Sr4Al5Ga (Amm2); PBEsol (remark: doubtful: the cell and its end members may not have kept one structure); energy of mixing ΔE_mix (reference states: Sr₂Ga₃ and Sr₂Al₃, both in space group Cmcm) 5.787 meV/atom